Simulation summary

O vacancy near the amorphous SiO2/β-Ga2O3(010) interface, interface 1, depth 4.3 Å into a-SiO2, 2 silicon neighbors by TASK (remark: one site in one model; a nearby site is lower; a lower state of another sort isn't counted; not converged with the cell's size; the same calculation in HSE06 missed its lab check) → ε(+2/0) above the β-Ga2O3 valence band maximum 1.51 eV
C on O's site near the interface of amorphous Al2O3 on β-Ga2O3(-201), 0.8 Å from interface 1 on the β-Ga2O3 side by HISS (remark: one site in one model; one charge is only metastable; the same calculation in HSE06 missed its lab check) → ε(-1/-2) above the β-Ga2O3 valence band maximum 6.01 eV